First-principles data

hybrid DFT (HSE06) gives copper-site chromium (CrCu) in AgBiCu$_2$F$_8$ (#97) (1 out of 4) (remark: doubtful) a calculated widest gap near the Fermi level of 1.831 eV.
hybrid DFT (HSE06) predicts that titanium-site antimony (SbTi) in GeO$_6$Ti$_2$ (#136) (1 out of 8) has a calculated widest gap near the Fermi level of 2.499 eV, a calculated gap between filled and empty levels of 0.183 eV and a largest spin moment on one atom of 0.411 μB.
hybrid DFT (HSE06) gives a neutral manganese vacancy (VMn) in Cl$_2$Mn$_2$S (#12) (cell size N$_{atoms}$ = 30) a calculated widest gap near the Fermi level of 1.786 eV, a calculated gap between filled and empty levels of 0.978 eV, a net spin moment of the cell of 3 μB and a largest spin moment on one atom of 4.513 μB.
hybrid DFT (HSE06) predicts that Al6N5P (P31m) has a calculated widest gap near the Fermi level of 4.411 eV and a calculated gap between filled and empty levels of 4.411 eV.
HISS gives bromine-site tellurium (TeBr) (site 2 of 2) in Br$_2$CaH (#2) (1 out of 16) a calculated widest gap near the Fermi level of 3.360 eV, a calculated gap between filled and empty levels of 1.933 eV, a net spin moment of the cell of 1 μB and a largest spin moment on one atom of 0.650 μB.
hybrid DFT (HSE06) gives sulfur-site arsenic (AsS) (site 6 of 8) in CdS$_8$Zn$_7$ (#6) (1 out of 16) (remark: doubtful: differences from other cells or methods may come from unequal k-meshes, smearings or other settings) a calculated widest gap near the Fermi level of 1.445 eV.
hybrid DFT (HSE06) predicts that Br substituting for F (next to 2 Cd) in Rb2MgCdF6 (P4/mmm) (1 in 18) has a calculated widest gap near the Fermi level of 5.930 eV and a calculated gap between filled and empty levels of 5.930 eV.
GW (G₀W₀@HSE06) predicts that Ba$_6$O$_8$Zr (#139) has a calculated widest gap near the Fermi level of 4.144 eV and a calculated gap between filled and empty levels of 4.144 eV.